Computed values

DFT-HSE06 gives polar orthorhombic (Pca21) ZrO2 with Al on 6.25% of the cation sites and compensating vacancies on 1.56% of the O sites, with the dopants filling adjacent cation planes in turn, normal to the polar phase's b axis (supercell of Zr30Al2O63, σij = 0 for all components) an εr^S (static, mean) of 26.5, a low-frequency dielectric constant along [100], the long axis, at constant strain of 19.9, an ε22^S (static) of 27.7 and a clamped static relative permittivity along the polar axis c of 32.0.
r²SCAN+rVV10 predicts that polar Pca2₁ Hf0.5Zr0.5O2 containing Mg on 3.12% of cation sites together with compensating O-site vacancies on 1.56% of O sites ((111) film, +2% biaxial strain, one Zr16Hf15MgO63 SQS) (remark: not checked against measurements) has an εr^S (static, mean) of 25.6, an εzz^S (static, z along the film normal) of 24.4, an average high-frequency dielectric constant ε∞ of 4.82, a low-frequency dielectric constant along [100], the long axis, at constant strain of 21.0, an ε22^S (static) of 27.5 and a clamped static relative permittivity along the polar axis c of 28.2.